DFT results

Compound & Space group & Case & experiment & Theory & B$_0$ [GPa] \\
\hline
NaCl-type PaC & - & - & - & r2SCAN meta-GGA & 180 \\
MgAl$_{10}$O$_{16}$ & #10 & - & - & r2SCAN meta-GGA & 214 \\
La$_3$Rh$_2$In$_3$ & #12 & - & - & r2SCAN meta-GGA & 65 \\
Sc$_2$TiO$_5$ & #36 & - & - & r2SCAN meta-GGA & 173 \\
M23C6-type Mo$_2$Cr$_{21}$C$_6$ & - & spin-restricted & - & r2SCAN meta-GGA & 316 \\
Ni$_5$Zn$_3$ & #65 & - & - & r2SCAN meta-GGA & 181 \\
FeO & #2 & - & FeO (Fm-3m): bulk modulus = 155 GPa (298 K) & r2SCAN+U & 173 \\
MgCdSi$_2$P$_4$ & #82 & - & - & r2SCAN meta-GGA & 81 \\